Calculated properties

r2SCAN meta-GGA run on Nb2MnB2 [Immm, No. 71] finished: net magnetic moment μ = 0.00 μ_B/atom
r2SCAN meta-GGA run on Hf2MnRu [P4/mmm, No. 123] finished: net magnetic moment μ = 0.00 μ_B/atom